Simulation summary

Task: estimate the PBEsol+D3(BJ) result for a (010)-oriented surface of germanium(IV) sulfide (Fdd2) (d$_{slab}$ = 20.7 Å).
Answer: ionization potential 6.2 eV

Task: estimate the DFT (r2SCAN) result for a neutral N vacancy (site 1 of 8) in ordered Sc$_{0.125}$In$_{0.125}$Al$_{0.75}$N (P3m1) (periodic cell with 64 atoms).
Answer: mean outward shift of the defect site's first shell of neighbours 0.004 Å and largest shift of a host atom 0.045 Å

Q: What does GW (G₀W₀@r2SCAN) give for Li$_{2}$CsH$_{3}$O$_{3}$ (P2$_{1}$/m)?
A: The theoretical widest gap near the Fermi level is 7.044 eV and the theoretical gap between filled and empty levels is 7.044 eV.

Task: estimate the HISS result for a 2D sheet of SnGa$_{2}$I$_{6}$ (R3) (4-layer slab).
Answer: theoretical band gap 3.0 eV

Q: What does hybrid DFT (HSE06) give for RuSc$_{4}$Mg$_{3}$ (P4/mmm)?
A: The theoretical band gap is 0.0 eV.

Q: What does DFT (PBEsol) give for a (11$\bar{2}$0)-oriented surface of Al$_{2}$Ga$_{2}$N$_{3}$P (R3m) (d$_{slab}$ = 8.2 Å)?
A: The surface energy is 1.0 J/m².

Task: estimate the HISS result for a (010)-oriented surface of SnPd$_{5}$ (Cmmm) (d$_{slab}$ = 11.4 Å).
Answer: work function 4.8 eV

Q: What does hybrid DFT (HSE06) give for Si substituting for Al (next to 6 Al, 3 Cu and 3 Ti) in Ti2CuAl (P3m1) (1 in 8) (remark: doubtful: the cell isn't fully relaxed)?
A: The density of states within about 0.4 eV of the Fermi level is 0.644 states/eV per atom.

Task: estimate the hybrid DFT (HSE06) result for a neutral Cu-on-Ag antisite (next to 2 Ag, 6 Cu and 4 Sn) in Ag2Cu3NiSn2 (Pm) (32-atom cell).
Answer: density of states within about 0.4 eV of the Fermi level 0.274 states/eV per atom

Q: What does PET-OMAD-S (machine-learned potential) give for TaI3Br (C2/m) (remark: doubtful: it includes the strain energy of another functional's geometry)?
A: The formation energy is -0.7 eV per atom.

Task: estimate the vdW-DF2 result for Ru substituting for Zn in stannite Cu2ZnSiTe4 (I-42m) (1 in 5).
Answer: theoretical gap between filled and empty levels 0.000 eV

Q: What does HSE06+D3 give for a 2D sheet of magnesium telluride (R$\bar{3}$m) (3-layer slab)?
A: The ionization potential is 6.1 eV.

Q: What does DFT (PBEsol) give for a (100)-oriented surface of Ni$_{6}$PdPt$_{2}$ (P4$_{2}$/mnm) (d$_{slab}$ = 15.3 Å)?
A: The work function is 4.9 eV.

Q: What does DFT (PBEsol) give for an Al-for-In substitution in InAu$_{3}$Pd (C2/c) (substituted fraction x = 1/6)?
A: The substitution energy is -0.5 eV.

Task: estimate the DFT (PBEsol) result for a (10$\bar{1}$0)-oriented surface of NiPd$_{2}$Te$_{6}$ (P$\bar{3}$1m) (d$_{slab}$ = 11.9 Å).
Answer: work function 4.7 eV

Q: What does DFT (PBEsol) give for ordered Sc$_{0.75}$Al$_{0.25}$N (Pmmn)?
A: The volume is 11 Å³ per atom.

Task: estimate the TASK result for a (001)-oriented surface of barium hexafluorostannate (Fm$\bar{3}$m) (d$_{slab}$ = 9.1 Å).
Answer: ionization potential 9.5 eV

Q: What does r2SCAN+rVV10 give for a W-for-Tc substitution in technetium(III) bromide (Pmmn) (with 25% tungsten)?
A: The lattice constant a is 5.808 Å, the lattice constant b is 11.30 Å, the lattice constant c is 6.564 Å, the mean distance from the doped site to its 7 nearest neighbours is 2.545 Å and the change in volume per atom is 1.973 %.

Task: estimate the DFT (r2SCAN) result for Ru2Ni3Al5 (Cmmm).
Answer: density of states within about 0.4 eV of the Fermi level 0.413 states/eV per atom

Q: What does DFT-LDA give for a Ga-for-Au substitution in AuPd$_{2}$ (I4/mmm) (substituted fraction x = 1/9)?
A: The density of states within about 0.4 eV of the Fermi level is 1.127 states/eV per atom.

Task: estimate the DFT (r2SCAN) result for a neutral Rh-on-Zn antisite defect in ZnRhCa (C2/m) (periodic cell with 36 atoms).
Answer: density of states within about 0.4 eV of the Fermi level 0.533 states/eV per atom

Task: estimate the rVV10 result for a sheet of ZrNb2Te6 (C2/m) (2 layers).
Answer: work function 5.0 eV

Q: What does HISS give for a (010)-oriented surface of Hg$_{2}$CdTe$_{3}$ (Cc) (d$_{slab}$ = 20.7 Å) (remark: doubtful: it includes the strain energy of another functional's geometry)?
A: The surface energy is 0.2 J/m².

Q: What does SOGGA give for a Cr-for-Mo substitution in RhMo$_{2}$Ta$_{3}$ (P4/mmm) (substituted fraction x = 1/8)?
A: The density of states within about 0.4 eV of the Fermi level is 0.659 states/eV per atom.